Simulation summary

Calculations on the initial uptake of tetrakis(tert-butoxo)hafnium with no inhibitor on O(0.25 ML, hcp, 2×2)/Ru(0001) versus a-HfO2 with 6.7 OH/nm² (at 10 Pa precursor) with transition-state theory on optB88-vdW//r²SCAN+rVV10 (no better than guessing on published processes) (remark: r2SCAN+rVV10 missed its lab check on sticking probabilities; first steps on ideal surfaces, not a film's selectivity; one patch of a glass that a learned potential made; this approach missed its lab check on selectivity; uptake on O-covered Ru may be too high) yield a log10 of the uptake rate on O-covered Ru over that on HfO2 (150 °C) of 0.0, a log10 of the uptake rate on O-covered Ru over that on HfO2 (250 °C) of 0.0 and a log10 of the uptake rate on O-covered Ru over that on HfO2 (350 °C) of -0.6.